Calculated properties

formula, case, method, remark, result
baddeleyite-type hafnium(IV) oxide, "defect pair of a W-for-Hf substitution and interstitial O, charge 0, atom: W with 8 O at 1.88 to 2.47 Å, part of the defect", HSE06 ΔSCF on r2SCAN geometries, "such values missed their lab check, which had only other elements", W 4f core-level binding energy shift relative to substitutional W on the Hf site in charge state +2 -0.87 eV
gas-phase dissociative electron attachment e⁻ + Me2S → SMe + CH3⁻, parent molecule: dimethyl sulfide, CCSD(T)//ωB97X-D3(BJ), not checked against measurements, thermodynamic threshold energy at 0 K 3.02 eV
"(OH + H)/Si(100)-(2×1) (1 OH and 1 H per dimer, all OH on the same side of the row)", "reaction O-[C3H9Si]* + MoO2Cl2 → O-MoOCl2(O[C3H9Si])* at a full inhibitor layer of (dimethylamino)trimethylsilane (bound by SiMe3(NMe2) + H* → SiC3H9* + C2H7N; 3.4 per nm²), 1.18 nm² supercell", optB88-vdW//r2SCAN+rVV10, not checked against measurements, "transition-state level, with the zero of energy at the separated reactants 1.92 eV; surface reaction barrier starting from the adsorbed state 2.36 eV; reaction energy to the adsorbed products, relative to the separated reactants 0.44 eV"
MoSe₂/WSe₂/MoSe₂ trilayer with AbA BcB CbC stacking (bottom to top), "stacking sequence read from the bottom up, capital letters denote anions, lattice-matched by strain", optB86b-vdW, not checked against measurements, "interlayer gap d between layers 1 and 2 from the bottom, measured between facing atomic planes 3.186 Å; interlayer gap d between layers 2 and 3 from the bottom, measured between facing atomic planes 3.179 Å"